Calculated properties

| compound | case | method | shortest Br(adsorbate)-W(surface) bond length [angstrom] |
|---|---|---|---|
| atomic bromine adsorbed on the clean (110) facet of W | areal density of adsorbates: 0.88 nm⁻² | rev-vdW-DF2 | 2.64 |